DFT results

Calculations on an O atom (in C4H10AlO; bonded to C and Al, and to Ge of the surface) of the adsorbed product of the step AlMe2(OiPr) → AlMe(OiPr)* + Me* on bare Ge(100), with buckled dimers (p(2×2)) (coverage 0.78 per nm²) with PBEsol ΔSCF on r2SCAN+rVV10 geometries (remark: not checked against measurements; the product may have lower forms) yield a ΔBE(O 1s) vs. O bonded to C and Al in AlMe2(OiPr)(g) of 0.25 eV. With LAK ΔSCF on r2SCAN geometries, we obtain for an O atom (bonded to 2 Si at 1.62 to 1.65 Å with an angle of 141°; 1.9 Å from the defect's centre; 3.3 Å into the amorphous SiO2 from the electrode's outer plane) at an O vacancy (1.7 Å into the amorphous SiO2 from the electrode's outer plane) in a stack of amorphous SiO₂ film with W(110) top and bottom electrodes and 1.8 × 10¹⁴ cm⁻² of extra oxygen (remark: atoms' shifts narrowly missed their lab check; one small model of the interface; the stack has a lower, rebuilt form; the shift's zero is unsure by a few tenths of an eV) an O 1s binding energy shift with respect to the average in defect-free amorphous SiO₂ at 3–5.5 Å from the metal of -0.68 eV. With r2SCAN ΔSCF on r2SCAN+rVV10 geometries, we obtain for a surface O atom (bonded to 4 La; 0.8 Å below the adsorbate-free surface's top heavy atom) beside reacted XeF2 (split into Xe (on La) and 2 × F (on La)) on bare hexagonal La2O3(0001) (coverage 0.83 per nm²) (remark: its lab check passed, but had no case like this; the substrate's O line converged slowly; other products may be lower; a little less sure, as it converged slowly) an O 1s CLS relative to the substrate component of 0.14 eV and an O 1s core-level shift from the substrate line (final-state part only) of 0.18 eV. With PBEsol ΔSCF on HSE06 geometries, we obtain for an O atom (bonded to 3 Ga at 1.87 to 2.00 Å and 1 Zn at 2.29 Å; 2.5 Å from the defect's centre; 4.9 Å into the amorphous In3GaZn2O8 from the interface) at an O vacancy with added F (charge +1; 2.8 Å into the amorphous In3GaZn2O8 from the interface) in a stack of a-HfO₂/a-In₃GaZn₂O₈ stack (remark: atoms' shifts narrowly missed their lab check; one small model of the interface) a change in the same atom's O 1s binding energy on introducing the defect of 0.63 eV, an O 1s ΔBE, initial-state part (with defect minus without, same atom) of 0.60 eV and an O 1s ΔBE, final-state part (with defect minus without, same atom) of 0.03 eV. Calculations on an O atom (bonded to 2 Si at 1.60 to 1.63 Å with an angle of 143°; 2.6 Å from the defect's centre; 1.3 Å into the Si0.5Ge0.5 from the interface) at interstitial H (charge +1; 1.8 Å into the Si0.5Ge0.5 from the interface) in a stack of SiO2 on Si0.5Ge0.5(001) strained to Si with HSE06 ΔSCF (remark: atoms' shifts narrowly missed their lab check; one small model of the interface; the alloy is an ordered stand-in; includes a wider rearrangement of the stack) yield a change in the same atom's O 1s binding energy on introducing the defect of 0.84 eV. Calculations on an O atom (bonded to 2 Si at 1.64 to 1.66 Å with an angle of 139°; 2.0 Å from the defect's centre; 0.1 Å into the Si from the Si/SiO2 interface at the channel's lower face) at a Si dangling bond (backed by two Si and one O) with added F (charge 0; 0.2 Å into the amorphous SiO2 from the Si/SiO2 interface at the channel's lower face) in a stack of HfO₂/nitrided-SiO₂ gate stack on Si(001) with r2SCAN ΔSCF on HSE06 geometries (remark: atoms' shifts narrowly missed their lab check; one small model of the interface) yield a change in the same atom's O 1s binding energy on introducing the defect of 0.16 eV. Calculations on an O atom (of a hydroxyl; neighbours In at 2.12 Å (which has 5 O), In at 2.21 Å (6 O); H at 0.993 Å; 0.99 Å from the defect) at interstitial H (charge +1; as a hydroxyl; nearest metals In at 2.6 Å, In at 2.7 Å, In at 2.8 Å, In at 2.9 Å and In at 3.1 Å) in amorphous In-Zn-O with In:Zn = 5:1 with LAK ΔSCF on r2SCAN geometries (remark: a learned potential made the glass; without the cell's charged background, about 0.2 eV higher per unit of positive charge) yield an oxygen 1s core-level binding energy minus its mean value in the film without defects of 1.40 eV. With HSE06 ΔSCF on r2SCAN geometries, we obtain for an O atom (neighbours Ga at 1.88 Å (which has 4 O), In at 2.06 Å (5 O), In at 2.30 Å (6 O); 2.24 Å from the defect) at an O vacancy (charge +2; the missing O was bonded to 2 In and 1 Ga; nearest metals Ga at 2.0 Å, In at 2.2 Å, In at 2.5 Å, Ga at 3.3 Å and Zn at 3.6 Å) in In-Ga-Zn oxide (amorphous, 2:1:2 metal atomic ratio) (remark: not checked against measurements; a learned potential made the glass; includes a lasting rearrangement of the glass; without the cell's charged background, about 0.2 eV higher per unit of positive charge) an oxygen 1s core-level binding energy minus its mean value in the film without defects of 0.27 eV. Calculations on an O atom (bonded to 3 Si at 1.76 to 1.88 Å; 2.6 Å from the defect's centre; 1.6 Å into the Si0.75Ge0.25 from the interface) at interstitial H (charge +1; 0.4 Å into the amorphous SiO2 from the interface) in a stack of Si₀.₇₅Ge₀.₂₅(001)/SiO₂ heterostructure with the Si₀.₇₅Ge₀.₂₅ epitaxially strained to Si with HSE06 ΔSCF (remark: atoms' shifts narrowly missed their lab check; one small model of the interface; the alloy is an ordered stand-in; includes a wider rearrangement of the stack) yield a change in the same atom's O 1s binding energy on introducing the defect of 2.16 eV. With r2SCAN ΔSCF on r2SCAN+rVV10 geometries, we obtain for an O atom (in C8H19O3Ti; bonded to H and Ti, and to Ti of the surface; donating an H bond to O) of the adsorbed product of the step O-Ti(OtBu)3* + H2O → O-Ti(OH)(OtBu)2* + tBuOH (earlier: Ti(OtBu)4 binds at O-H and loses OtBu as tBuOH) on hydroxyl-covered anatase TiO₂(001) with a terminal OH density of 4.7 × 10¹⁴ cm⁻² (adsorption density 0.78 nm⁻²) (remark: not checked against measurements; the real surface's full reconstruction is left out; the product may have lower forms) an O 1s chemical shift referenced to the oxygen atom bonded to 2 H in the free H₂O molecule of -2.99 eV, an O 1s XPS shift due to initial-state effects, relative to O with 2 bonded H neighbors in H₂O vapor of 0.87 eV and a screening term in ΔEB(O 1s) relative to O bound to 2 H in H₂O(g) of -3.86 eV. Calculations on an O atom (bonded to 2 Si at 1.60 to 1.62 Å with an angle of 123°; 5.4 Å from the defect's centre; 3.3 Å into the amorphous SiO2 from the other interface) at interstitial H (charge -1; 3.5 Å into the amorphous SiO2 from the interface) in a stack of nitrided SiO₂/4H-SiC(112̄0) with HSE06 ΔSCF (remark: atoms' shifts narrowly missed their lab check; one small model of the interface) yield an O 1s binding energy shift relative to the average inside the defect-free amorphous SiO₂ of -0.71 eV. Calculations on an O atom (neighbours Ga at 1.79 Å (which has 4 O), Zn at 1.96 Å (4 O), Zn at 1.99 Å (4 O)) in amorphous Ga-Zn oxide (Ga:Zn = 1:1) (defect-free, quenched sample 4) with r2SCAN ΔSCF (remark: not checked against measurements; a learned potential made the glass) yield an oxygen 1s core-level binding energy minus its mean value in the film without defects of -0.56 eV. Calculations on an O atom (neighbours Zn at 1.93 Å (which has 3 O), Zn at 1.96 Å (4 O), Zn at 1.98 Å (4 O), In at 2.25 Å (6 O); 2.52 Å from the defect) at interstitial H (charge -1; as H on metal; nearest metals Zn at 1.9 Å, In at 1.9 Å, Zn at 1.9 Å, Zn at 3.2 Å and Zn at 3.2 Å) in amorphous In-Zn-O with In:Zn = 1:2 with r2SCAN ΔSCF (remark: not checked against measurements; a learned potential made the glass; usually not the lowest form at this charge; includes a lasting rearrangement of the glass; without the cell's charged background, about 0.2 eV higher per unit of positive charge) yield an oxygen 1s core-level binding energy minus its mean value in the film without defects of -0.05 eV. With r2SCAN ΔSCF, we obtain for an O atom (neighbours Ga at 1.80 Å (which has 4 O), Ga at 1.85 Å (4 O), In at 2.22 Å (6 O); 3.24 Å from the defect) at an O vacancy holding one H (charge +1; as H on metal; the missing O was bonded to 3 Ga; nearest metals Ga at 1.9 Å, Ga at 1.9 Å, Ga at 2.6 Å, In at 3.2 Å and Ga at 3.3 Å) in amorphous In-Ga-O with In:Ga = 1:2 (remark: not checked against measurements; a learned potential made the glass; without the cell's charged background, about 0.2 eV higher per unit of positive charge) an oxygen 1s core-level binding energy minus its mean value in the film without defects of 0.34 eV. Calculations on an O atom (bonded to 2 Si at 1.59 to 1.64 Å with an angle of 124°; 2.7 Å from the defect's centre; 2.2 Å into the amorphous SiO2 from the interface) at an O vacancy with added 2 F (charge 0; 0.5 Å into the amorphous HfO2 from the interface) in a stack of a-HfO₂/a-SiO₂ stack with r2SCAN ΔSCF on HSE06 geometries (remark: atoms' shifts narrowly missed their lab check; one small model of the interface; includes a wider rearrangement of the stack; includes this model's interface dipole) yield an O 1s binding energy shift relative to the average inside the defect-free amorphous HfO₂ of 2.18 eV. With PBEsol ΔSCF on r2SCAN geometries, we obtain for a gallium–yttrium defect pair (Ga_Al–Y_Al) in sapphire (Al₂O₃) (charge -2, atom: O with 2 Al at 1.74 to 1.75 Å and 1 Y at 2.15 Å, 2.1 Å from the defect) (remark: such values missed their lab check) an O 1s core-level shift relative to the perfect crystal of -2.55 eV. Calculations on an O atom (neighbours In at 2.10 Å (which has 5 O), In at 2.13 Å (5 O), In at 2.20 Å (5 O); 2.62 Å from the defect) at an O vacancy holding one H (charge +1; as H on metal; the missing O was bonded to 4 In; nearest metals In at 2.1 Å, In at 2.2 Å, In at 2.4 Å, In at 2.8 Å and Zn at 3.7 Å) in amorphous In-Zn oxide (In:Zn = 2:1) with HSE06 ΔSCF on r2SCAN geometries (remark: not checked against measurements; a learned potential made the glass; the structure isn't a minimum in HSE06; without the cell's charged background, about 0.2 eV higher per unit of positive charge) yield an oxygen 1s core-level binding energy minus its mean value in the film without defects of 0.34 eV. With r2SCAN ΔSCF, we obtain for an O atom (neighbours Zn at 1.87 Å (which has 3 O), Zn at 1.98 Å (4 O), Zn at 2.04 Å (4 O), Zn at 2.07 Å (5 O); 2.93 Å from the defect) at an O vacancy (charge +2; the missing O was bonded to 2 Ga and 1 Zn; nearest metals Ga at 1.4 Å, Zn at 2.2 Å, Ga at 2.5 Å, Zn at 2.7 Å and Zn at 2.8 Å) in In-Ga-Zn oxide (amorphous, 2:1:3 metal atomic ratio) (remark: not checked against measurements; a learned potential made the glass; includes a lasting rearrangement of the glass; without the cell's charged background, about 0.2 eV higher per unit of positive charge) an oxygen 1s core-level binding energy minus its mean value in the film without defects of 0.68 eV. Calculations on an oxygen divacancy (V_O–V_O) in hexagonal GeO₂ (charge +2, atom: O with 3 Ge at 1.88 to 1.92 Å, 1.9 Å from the defect) with PBEsol ΔSCF on r2SCAN geometries (remark: such values missed their lab check; an unsure alignment) yield an O 1s core-level shift relative to the perfect crystal of 2.25 eV. Calculations on an O atom (bonded to Si and Ti of the surface) of reacted Co(CO)3(NO) (split into C3CoO3 (on Si and Ti), N (on Si and Ti) and O (on Si and Ti)) on clean (001)-oriented C54 TiSi₂ surface (adsorption density 0.64 nm⁻²) with PBEsol ΔSCF on r2SCAN+rVV10 geometries (remark: not checked against measurements; the thin slab distorts; the surface is metastable, as it has a lower form; other products may be lower) yield a ΔBE(O 1s) vs. O bonded to N in Co(CO)₃(NO)(g) (adsorbate-free surface work function Φ added) of -6.31 eV. With r2SCAN ΔSCF, we obtain for an O atom (of a hydroxyl; neighbours Ga at 1.90 Å (which has 3 O), Zn at 1.95 Å (4 O); H at 0.988 Å; 0.99 Å from the defect) at interstitial H (charge -1; as a hydroxyl; nearest metals Ga at 2.3 Å, Zn at 2.5 Å, Ga at 2.7 Å, Zn at 2.8 Å and Ga at 2.9 Å) in amorphous Ga-Zn-O with Ga:Zn = 2:1 (remark: a learned potential made the glass; metals trap two of the electrons; without the cell's charged background, about 0.2 eV higher per unit of positive charge) an oxygen 1s core-level binding energy minus its mean value in the film without defects of 0.51 eV. With HSE06 ΔSCF on r2SCAN geometries, we obtain for an O atom (neighbours Ga at 1.87 Å (which has 4 O), Ga at 1.90 Å (5 O), Ga at 2.15 Å (3 O); 3.08 Å from the defect) at an O vacancy holding one H (charge -1; as H on metal; the missing O was bonded to 3 Ga; nearest metals Ga at 1.8 Å, Ga at 1.8 Å, Ga at 2.0 Å, Ga at 3.3 Å and Ga at 3.6 Å) in amorphous In-Ga-O with In:Ga = 1:5 (remark: not checked against measurements; a learned potential made the glass; metals trap two of the electrons, and in HSE06 such forms are almost never as stable as charge +1; without the cell's charged background, about 0.2 eV higher per unit of positive charge) an oxygen 1s core-level binding energy minus its mean value in the film without defects of -0.15 eV. Calculations on a hafnium–oxygen defect pair (Hf_Zr–Oᵢ) in monoclinic ZrO₂ (charge -2, atom: O with 3 Zr at 2.09 to 2.19 Å and 5 O at 2.36 to 2.62 Å, part of the defect) with PBEsol ΔSCF on r2SCAN geometries (remark: such values missed their lab check) yield an O 1s core-level binding energy shift relative to the average over O sites in the perfect crystal of -1.26 eV. With HSE06 ΔSCF on r2SCAN geometries, we obtain for an O atom (neighbours Ga at 1.87 Å (which has 4 O), In at 2.20 Å (6 O), Zn at 2.22 Å (5 O), In at 2.24 Å (6 O)) in In-Ga-Zn oxide (amorphous, 2:3:1 metal atomic ratio) (defect-free, melt-quenched sample 7) (remark: not checked against measurements; a learned potential made the glass) an oxygen 1s core-level binding energy minus its mean value in the film without defects of -0.12 eV. Calculations on an O atom (bonded to H and C, and to 2 Ta of the surface) of intact adsorbed iPrOH on bare Ta(110) (coverage 0.81 per nm²) with PBEsol ΔSCF on r2SCAN+rVV10 geometries (remark: not checked against measurements; at best metastable, as a reacted form is lower) yield a core-level O 1s binding-energy shift (relative to O bonded to H and C in gaseous iPrOH, after adding the adsorbate-free surface's work function) of 0.03 eV. Calculations on an O atom (bonded to Ru; accepting an H bond from O) of intact adsorbed RuO4 on hydroxylated m-HfO₂(1̄11) with 2.3 terminal OH, 2.3 bridging OH and 2.3 H₂O per nm² (adsorption density 0.76 nm⁻²) with HSE06 ΔSCF on r2SCAN+rVV10 geometries (remark: not checked against measurements; a bond of the surface opens; less sure, as electrons probably drifted into a level that the hole pulls down) yield an O 1s XPS chemical shift referenced to the O atom bonded to Ru in the free RuO₄ molecule of -3.74 eV. Calculations on a gallium–hydrogen defect pair (Ga_Mg–Hᵢ) in MgO (charge 0, atom: O with 5 Mg at 1.92 to 2.18 Å, 2.0 Å from the defect) with PBEsol ΔSCF on r2SCAN geometries (remark: such values missed their lab check) yield an O 1s core-level shift relative to the perfect crystal of -0.97 eV. With r2SCAN ΔSCF, we obtain for an O atom (neighbours Zn at 1.87 Å (which has 4 O), Zn at 1.93 Å (4 O), Zn at 1.93 Å (4 O), In at 2.29 Å (4 O); 2.53 Å from the defect) at an O vacancy with one H 2.8 Å away (charge -1; as H on metal; the missing O was bonded to 1 In, 1 Ga and 2 Zn; the metals nearest to the vacant site are Ga at 1.5 Å, In at 1.8 Å, Zn at 2.7 Å, Zn at 2.9 Å and Zn at 3.0 Å) in In-Ga-Zn oxide (amorphous, 3:1:2 metal atomic ratio) (remark: not checked against measurements; a learned potential made the glass; it may ionize in a larger cell; metals trap two of the electrons, and in HSE06 such forms are almost never as stable as charge +1; without the cell's charged background, about 0.2 eV higher per unit of positive charge) an oxygen 1s core-level binding energy minus its mean value in the film without defects of -0.40 eV. With LAK ΔSCF on r2SCAN geometries, we obtain for an O atom (neighbours In at 2.17 Å (which has 5 O), In at 2.19 Å (5 O), In at 2.26 Å (4 O), In at 2.32 Å (5 O); 2.41 Å from the defect) at an O vacancy (charge 0; the missing O was bonded to 3 In; nearest metals In at 1.6 Å, In at 1.8 Å, In at 2.3 Å, Ga at 3.6 Å and In at 3.8 Å) in amorphous In-Ga-O with In:Ga = 3:1 (remark: not checked against measurements; a learned potential made the glass) an oxygen 1s core-level binding energy minus its mean value in the film without defects of 0.15 eV. Calculations on a tin substitutional on aluminum in rhombohedral LaAlO₃ (charge -1, atom: O with 1 Al at 1.80 Å, 1 Sn at 2.18 Å and 3 La at 2.28 to 3.23 Å, 2.2 Å from the defect) with PBEsol ΔSCF on r2SCAN geometries (remark: such values missed their lab check) yield an O 1s core-level shift relative to the perfect crystal of -1.00 eV. With r2SCAN ΔSCF on HSE06 geometries, we obtain for an O atom (bonded to 3 Al at 1.76 to 1.90 Å; 3.4 Å from the defect's centre; 3.4 Å into the amorphous Al2O3 from the interface) at an O vacancy (charge 0; 2.1 Å into the amorphous Al2O3 from the interface) in a stack of a-Al₂O₃/a-In₃GaZn₂O₈ stack (remark: atoms' shifts narrowly missed their lab check; one small model of the interface) an O 1s binding energy shift relative to the average inside the defect-free amorphous Al₂O₃ of -0.60 eV. With r2SCAN ΔSCF on r2SCAN+rVV10 geometries, we obtain for an O atom (in O2; bonded to O; accepting an H bond from N) of reacted O3 (split into H2NO (with NH2 from the slab, with no bond to the surface) and O2 (on Si)) on β-Si3N4(10-10) with 4.5 NH2 and 4.5 NH per nm² (coverage 0.76 per nm²) (remark: not checked against measurements; other products may be lower; less sure, as electrons probably drifted into a level that the hole pulls down) an O 1s core-level shift relative to O bonded to 2 O in gas-phase O₃ of -10.88 eV and a final-state (screening) contribution to the O 1s core-level binding-energy shift relative to O bonded to 2 O in gaseous O₃ of -3.65 eV.